r2SCAN predicts that BaLuO6I (space group P312) (+1% isotropic strain within the (0001) plane) (remark: without LO-TO splitting) has a highest-frequency Γ mode without LO–TO splitting of 684 cm⁻¹.
PET-MAD-S 1.6 (machine-learned potential) gives Nb4AlSiN2 (space group P-6m2) (remark: without LO-TO splitting) a highest-frequency Γ mode without LO–TO splitting of 526 cm⁻¹.
PBEsol gives titanium orthosilicate (space group Cmmm) (remark: without LO-TO splitting) a highest-frequency Γ mode without LO–TO splitting of 850 cm⁻¹.
PBEsol predicts that In3Al3P2Sb4 (space group P3m1) (at 6 gigapascals) (remark: without LO-TO splitting) has a highest-frequency Γ mode without LO–TO splitting of 454 cm⁻¹.